First-principles data

Formula & Space group & Case & Theory & Result \\
\hline
rhombohedral Sr$_2$PtAl & R3m & +1% uniaxial strain along [11-20] & MACE-MPA-0 (machine-learned potential) & ΔE vs. the undeformed cell 0.321 meV atom⁻¹; uniaxial stress σ (positive in tension) 0.306 GPa \\
monoclinic ordered Sr$_{0.5}$Ca$_{0.5}$O$_2$ & C2 & +1.5% biaxial strain in the (001) plane & LDA & ΔE vs. the undeformed cell 2.804 meV atom⁻¹; half-trace of the in-plane stress tensor (compression negative) 2.243 GPa \\
IrN2 & P21/c & -0.75% uniaxial strain along [100] & GAM & ΔE vs. the undeformed cell 1.084 meV atom⁻¹; uniaxial stress σ (positive in tension) -4.511 GPa \\
triclinic TlTeS & P1 & +0.75% biaxial strain in the (001) plane & PBEsol & ΔE vs. the undeformed cell 0.228 meV atom⁻¹; half-trace of the in-plane stress tensor (compression negative) 0.169 GPa \\
orthorhombic HfZr$_2$Co$_3$Zn$_3$In$_3$ & Imm2 & +1% biaxial strain in the (001) plane & r2SCAN+SOC & ΔE vs. the undeformed cell 1.086 meV atom⁻¹; half-trace of the in-plane stress tensor (compression negative) 1.103 GPa \\
orthorhombic ordered In$_{0.25}$Ga$_{0.75}$P$_{0.75}$As$_{0.25}$ & Amm2 & +1% uniaxial strain along [001], other dimensions held & PBEsol & ΔE vs. the undeformed cell 0.791 meV atom⁻¹; uniaxial stress σ (positive in tension) 1.147 GPa \\
tetragonal SnSi$_5$ & I-4m2 & +2.4% uniaxial strain along [110] & r2SCAN & ΔE vs. the undeformed cell 4.525 meV atom⁻¹; uniaxial stress σ (positive in tension) 2.761 GPa \\
orthorhombic ordered Cd$_{0.5}$Hg$_{0.5}$S$_{0.5}$Te$_{0.5}$ & Pmm2 & +1.6% biaxial strain in the (001) plane & PBEsol & ΔE vs. the undeformed cell 1.920 meV atom⁻¹; half-trace of the in-plane stress tensor (compression negative) 0.649 GPa \\
orthorhombic calcium orthostannate & Pbam & -3% biaxial strain in the (001) plane & PET-MAD-S 1.6 (machine-learned potential) & ΔE vs. the undeformed cell 19.48 meV atom⁻¹; half-trace of the in-plane stress tensor (compression negative) -8.221 GPa \\
monoclinic ordered K$_{0.4}$Li$_{0.6}$I & C2/m & +3.6% shear strain between [001] and [010] & LDA & ΔE vs. the undeformed cell 1.276 meV atom⁻¹; shear stress component 0.361 GPa \\
cubic AgSn$_2$ & Fm-3m & -0.8% biaxial strain in the (111) plane & r2SCAN+SOC & ΔE vs. the undeformed cell -0.605 meV atom⁻¹; half-trace of the in-plane stress tensor (compression negative) 0.463 GPa \\
ZrSnPtS6 & P3m1 & +1.5% shear strain between [1-100] and [0001] & rVV10 & ΔE vs. the undeformed cell 0.180 meV atom⁻¹; shear stress component 0.168 GPa \\